Computed values

When the gas-phase dissociative ionization e⁻ + SiEtF → SiEt⁺ + F + 2 e⁻ is calculated with B2GP-PLYP-D3(BJ)//ωB97X-D3(BJ) (remark: not checked against measurements), the reaction threshold energy from thermochemistry at 0 K is 13.02 eV.